Calculated properties

[r2SCAN] Ge7 In16 Pb1 Te32 (112) surface (I-4, no. 82) (remark: may be polar): surface energy = 0.26 J/m2
[r2SCAN+U+rVV10] Al1 O3 V1 (001) surface (R-3, no. 148): surface energy = 1.98 J/m2
[r2SCAN] ScTa4C4 (I4/m), (310) surface: surface energy = 2.08 J/m2
[r2SCAN] Be1 Ca1 N4 Si2 (101) surface (I-4, no. 82) (remark: may be polar): surface energy = 0.93 J/m2
[PBEsol] Hg2 O7 Sb2 (331) surface (Fd-3m, no. 227): surface energy = 1.28 J/m2
[r2SCAN+rVV10] Bi1 Cu2 O4 (110) surface (I4_1/a, no. 88): surface energy = 1.11 J/m2
[r2SCAN] Fe7 Ni5 (041) surface (Cmmm, no. 65): surface energy = 2.45 J/m2
[r2SCAN+rVV10] In2 S1 Sn1 (110) surface (I-42d, no. 122): surface energy = 0.50 J/m2
[r2SCAN] C1 Mn3 Si1 (11-20) surface (R-3m, no. 166) (remark: perhaps lowered by a distortion): surface energy = 1.62 J/m2
[r2SCAN+rVV10] Bi1 Na1 S2 (21-34) surface (R-3m, no. 166): surface energy = 0.50 J/m2
[r2SCAN+rVV10] As3 Mg2 P1 Pb2 (31-1) surface (C2, no. 5): surface energy = 0.60 J/m2
[r2SCAN+rVV10] ruarsite (RuAsS) (P21/c), (001) surface: surface energy = 1.51 J/m2
[r2SCAN] B3 Nb2 (101) surface (Cmcm, no. 63): surface energy = 2.71 J/m2
[RPBE] Cs1 K2 (211) surface (Fd-3m, no. 227): surface energy = 0.08 J/m2
[r2SCAN+rVV10] Ag2 Ge1 Hg1 S3 Te1 (111) surface (Cm, no. 8): surface energy = 0.41 J/m2
[r2SCAN] As3 Si1 Zr2 (001) surface (P-4m2, no. 115): surface energy = 0.80 J/m2